Calculations on the (211) HfNb2Sn surface (space group P42/mmc, No. 131) with PBEsol yield a work function φ of 3.9 eV.